(0001) LaF3, reaction La(SCH3)2* + F* → La vacancy + LaF(SCH3)2(g) at a top La atom (originally bonded to 9 F), 1.33 nm² surface cell by r²SCAN+rVV10 (remark: not checked against measurements) → desorption energy of the etch product 6.80 eV